Calculated properties

orthorhombic ordered PbS0.25Se0.75 [Pmmm]
functional: hybrid DFT (HSE06)
Θ_D (elastic): 211.1 K